hybrid DFT (HSE06) gives a (10-10) slab of C14 Laves phase Ag2K (9.9 Å thick film) a D(E) averaged from about 0.2 eV below to about 0.2 eV above EF of 0.296 states/eV per atom.
DFT (PBEsol) predicts that a (10-10) film of YAgSn (about 8 Å thick, with Zn for the outermost Ag) has a D(E) averaged from about 0.2 eV below to about 0.2 eV above EF of 0.683 states/eV per atom.
DFT (r2SCAN) gives ordered Sr1.5Ca0.5AuZn3 [Pm, monoclinic] a formation enthalpy of -0.43 eV/atom.
SevenNet-0 (machine-learned potential) predicts that neutral H at an interstitial site in Hf2Sc7 [P-31m, trigonal] (27-atom supercell, Sc-rich conditions) has a defect formation enthalpy ΔHf of -1.05 eV.
DFT (LDA) gives a (10-10) slab of InPdHf [P-62m, hexagonal] (13.1 Å thick film) a D(E) averaged from about 0.2 eV below to about 0.2 eV above EF of 0.708 states/eV per atom.
r2SCAN+rVV10 gives a (001) slab of AlPd2 [Pnma, orthorhombic] (11.7 Å thick film) a D(E) averaged from about 0.2 eV below to about 0.2 eV above EF of 0.393 states/eV per atom.
PET-OMat-S (machine-learned potential) gives GaAu2Y3 [P4/mmm, tetragonal] an arithmetic mean of the Voigt and Reuss shear moduli of 30.34 GPa, a polycrystalline Young's modulus (Hill) of 80.12 GPa, a second-order elastic constant C11 of 101.5 GPa, a second-order elastic constant C12 of 64.02 GPa, a second-order elastic constant C13 of 56.92 GPa and a second-order elastic constant C33 of 109.6 GPa.
DFT (PBEsol) gives a (100) slab of Pd7Nb [I4/mmm, tetragonal] (9.8 Å thick film) an E_vac − EF of 4.90 eV.